Calculated properties

compound & space group & functional & shortest Pu–Se distance [Å] & shortest Bi–Se distance [Å] & shortest Rb–Se distance [Å] \\
\hline
Pu3BiRb4Se8 & R-3m & r²SCAN+rVV10 & 2.94 & 2.97 & 3.41 \\